compound	space group	system	method	remark	principal titanium-47 hyperfine parameter closest to zero [MHz]	intermediate-magnitude principal value of the ⁴⁷Ti hyperfine tensor [MHz]	principal titanium-47 hyperfine parameter of greatest magnitude [MHz]	core contribution to A<sub>iso</sub>(⁴⁷Ti) [MHz]
rutile TiO<sub>2</sub>	No. 136	O vacancy (V<sub>O</sub>), charge 0, spin 1, about C1 symmetry, nucleus: Ti with 6 O at 1.98 to 2.05 Å, 7.52 Å from the atom with the most spin	HSE06	hardly checked against measurements for such a metal; much of the isotropic part may be the PAW potential's error; the orbital term is left out, and may be large	5.72	10.6	27.4	23.0
cubic Y<sub>2</sub>O<sub>3</sub>	-	Ti on the Y site (Ti<sub>Y</sub>), charge +2, spin 1/2, on the Y site with 6 O at a mean 2.28 Å, about C1 symmetry, nucleus: Ti with 5 O at 1.85 to 2.13 Å, part of the defect, 2.93 Å from the atom with the most spin	HSE06	transition-metal guests' couplings missed their lab check	1.27	1.37	1.88	-0.76
bixbyite In<sub>2</sub>O<sub>3</sub>	-	Ti-Mg pair (Ti<sub>In</sub>–Mg<sub>In</sub>), charge +1, spin 1/2, on the In site with 6 O at a mean 2.18 Å and the In site with 6 O at a mean 2.19 Å, about C1 symmetry, nucleus: Ti with 6 O at 1.93 to 2.06 Å, part of the defect, 1.93 Å from the atom with the most spin	HSE06	transition-metal guests' couplings missed their lab check; a lower, rearranged state exists; much of the isotropic part may be the PAW potential's error; the orbital term is left out, and may be large	5.56	5.96	6.25	-2.76